WAlO4 (#12), zirconium incorporated on the aluminum sublattice, 1 out of 6 by GGA-PBEsol (remark: doubtful: the cell's symmetry or starting geometry may have kept it from a lower structure) -> substitution energy E_sub 1.04 eV
tetragonal SrTiO3 (I4/mcm), Ba substituting for Ti, 1 in 8 by GGA-PBEsol -> substitution energy E_sub 10.04 eV
tribarium silicate (#140), niobium incorporated on the silicon sublattice, 1 out of 4 by mBEEF (remark: doubtful: it includes the strain energy of another functional's geometry) -> substitution energy E_sub 3.29 eV
Al8C3N4 (#166), magnesium incorporated on the aluminum sublattice (next to 3 C), 1 out of 24 by LDA (remark: doubtful: it includes the strain energy of another functional's geometry) -> substitution energy E_sub 3.42 eV
ZrIBr2 (Amm2), Se substituting for I, 1 in 8 by r2SCAN+D3(BJ) -> substitution energy E_sub -0.19 eV
NbCr4Ga (F-43m), Si substituting for Ga, 1 in 4 by PET-OMat-S (machine-learned potential) -> substitution energy E_sub -0.13 eV
Au2CuIn2Sn (P-4m2), Al substituting for In (4-fold site), 1 in 8 by r2SCAN+SOC (remark: doubtful: it includes the strain energy of another functional's geometry) -> substitution energy E_sub -0.27 eV
Ta2W3C5 (#8), vanadium incorporated on the tungsten sublattice (site 2 of 2), 1 out of 9 by PET-OMat-S (machine-learned potential) -> substitution energy E_sub 0.15 eV